Simulation summary

Crystal; Symmetry; Method; Shear modulus G [GPa]; Young's modulus of elasticity [GPa]
AgScV2Te4; R3m, No. 160; DFT (r2SCAN); 20; 55
LiCuIn2Te4; I-42m; r2SCAN+rVV10; 16; 43
Y6Al2CH; Fm-3m; DFT (r2SCAN); 44; 108
HgPt2Se3; P-3m1, No. 164; r2SCAN+rVV10; 27; 72